Computed values

In6 P1 Sb5 (space group C222)
functional: DFT-HSE06
volume: 33 Å³/atom

Na3 S2 Se2 V1 (space group Fmm2)
functional: DFT-r2SCAN
lowest optical-branch frequency at the BZ center (negative for an imaginary mode): 68.87 cm^-1

Fe3RuSi4 (space group Im-3m)
functional: DFT-r2SCAN
ΔHf: -0.3 eV per atom

Cs3Au2Cl (space group Immm)
functional: DD-r2SCANH
calculated smallest direct gap: 4.301 eV

AgAl3As2Te2 (space group P-4m2), +1.6% biaxial strain in the (100) plane, other dimensions held
functional: DFT-r2SCAN
remark: without LO-TO splitting
top zone-centre optical mode: 367 cm^-1

HfPtGa2 intermetallic (space group Cmcm)
functional: DFT-HSE06
volume: 17 Å³/atom

As3 Ga5 P2 (space group I-4m2)
functional: DFT-r2SCAN
ΔHf: -0.5 eV per atom

Ta3TiRh4 intermetallic (space group I4/mmm)
functional: PET-OMat-S (machine-learned potential)
bulk modulus K: 218 GPa